Computed values

One impact of a neutral 50 eV Ar atom on α-quartz SiO2(0001) with 9.7 geminal silanols per nm², after 9.7 exchanges per nm² of OH for Cl (incident along the normal, aimed at a point 0.1 Å from the highest Si atom, on a line that passes 1.31 Å from Cl 1.5 Å above the top and 0.10 Å from Si at the top, slab at 0 K) was studied in PBEsol on r2SCAN geometries (remark: not checked against measurements; one trajectory, not a mean), where its E_final − E_initial (relaxed slab + outgoing species at rest vs. untouched slab + free projectile) equals 8.26 eV.

One impact of a neutral 75 eV Ar atom on clean (0001)-oriented ruthenium surface (incidence angle 0° from the normal, aiming point displaced 0.1 Å from the centre of the widest gap between the outermost atoms, closest approach of the incident line 1.46 Å to one topmost Ru and 1.58 Å to another, substrate temperature 0 K) was studied in PBEsol on r2SCAN geometries (remark: not checked against measurements; a longer run might end differently; not converged with the k-mesh; one trajectory, not a mean), where its E_final − E_initial (relaxed slab + outgoing species at rest vs. untouched slab + free projectile) equals 3.85 eV.

One impact of a neutral 50 eV Ar atom on Si(111):H (one H per top Si atom) after exchange of 5.2 H per nm² for Cl (normal incidence at 0 K, aimed 0.1 Å off the highest Si, the path missing an H 1.5 Å above the top by 0.10 Å and a top-level Si by 0.10 Å) was studied in r2SCAN+rVV10 on r2SCAN geometries (remark: not checked against measurements; one trajectory, not a mean), where its E_final − E_initial (relaxed slab + outgoing species at rest vs. untouched slab + free projectile) equals 9.98 eV.

One impact of a neutral 5 eV Cl atom on bare (100)-oriented TiN surface (incident along the normal, aimed at a point 0.1 Å from the highest Ti atom, on a line that passes 0.10 Å from Ti 0.2 Å below the top and 0.10 Å from N 2.2 Å below the top, slab at 0 K) was studied in PBEsol on r2SCAN geometries (remark: not checked against measurements; one trajectory, not a mean), where its permanent energy change from the Cl impact (relaxed slab with the Cl and any ejected species at rest, vs. untouched slab and free projectile) equals -3.95 eV.

One impact of a neutral 25 eV F atom on surface-fluorinated monoclinic HfO₂(1̄11) (F areal density 18.3 nm⁻²) (normal incidence at 0 K, aimed 0.1 Å off the highest Hf, the path missing an F 1.8 Å above the top by 0.54 Å and a top-level Hf by 0.10 Å) was studied in RPBE on r2SCAN geometries (remark: not checked against measurements; one trajectory, not a mean), where its permanent energy change from the F impact (relaxed slab with the F and any ejected species at rest, vs. untouched slab and free projectile) equals 1.56 eV.

One impact of a neutral 50 eV Ar atom on (2×1)-O phase on Mo(110), with half a monolayer of O in threefold hollow sites (incident at 55° from the normal, on a line that passes 1.28 Å from O 1.1 Å above the top and 1.56 Å from Mo at the top, slab at 0 K) was studied in r2SCAN+rVV10 on r2SCAN geometries (remark: not checked against measurements; one trajectory, not a mean), where its E_final − E_initial (relaxed slab + outgoing species at rest vs. untouched slab + free projectile) equals 2.35 eV.

Within r2SCAN+rVV10 on r2SCAN geometries, one impact of a neutral 25 eV Ar atom on Si₀.₅Ge₀.₅(100)-(2×1):H surface with one H bonded to each dimer atom (θ_i = 0°, b = 0.67 Å from H at +1.4 Å and 1.18 Å from Ge at 0 Å relative to the top, T_slab = 0 K) (remark: not checked against measurements; a longer run might end differently; one trajectory, not a mean) is found to have a permanent energy change from the Ar impact (relaxed slab with the Ar and any ejected species at rest, vs. untouched slab and free projectile) of 9.07 eV.

Within DFT-r2SCAN, one impact of a neutral 25 eV Ar atom on Cl/Ge(100)-(2×1) (two Cl per dimer, one on each atom) (normal incidence, aimed 0.1 Å from the highest atom (Cl), path passing 0.10 Å from Cl 2.0 Å above the top and 0.69 Å from Ge at the top, slab at 0 K) (remark: not checked against measurements; not converged with the k-mesh; one trajectory, not a mean) is found to have an E_final − E_initial (relaxed slab + outgoing species at rest vs. untouched slab + free projectile) of 3.90 eV.